Calculated properties

Crystal, System, Theory, Remark, Result
α-cristobalite SiO₂(101) surface with a single-silanol density of 4.9 nm⁻², "reaction O-HfCl3* + tBuOH → O-HfCl2(OtBu)* + HCl (co-reactant's ligand exchange; following O-H* + HfCl4 → O-HfCl3* + HCl; the grafted Hf is bonded to one O and one OH of the surface), surface supercell of 1.63 nm²", HSE06-D3(BJ)//r²SCAN+rVV10, not checked against measurements, "adsorption energy before reaction (negative if bound) -1.12 eV; reaction energy (from the separated reactants to the separated products) 0.10 eV; reaction energy (from the separated reactants to the separated products, at the best site found) -0.11 eV; reaction energy (from the separated reactants to the adsorbed products, before desorption) -0.31 eV; desorption energy of the gaseous product 0.41 eV"
clean Si(001)-(2×1) surface, "reaction Si3H8(g) → Si3H7* + H* (dissociative adsorption) at neighbouring atoms of two dimers in one row (bare Si and bare Si), surface supercell of 2.36 nm²", RPBE//r²SCAN+rVV10, not checked against measurements, "adsorption energy before reaction (negative if bound) 0.18 eV; reaction energy (from the separated reactants to the product, at the best site found) -1.36 eV"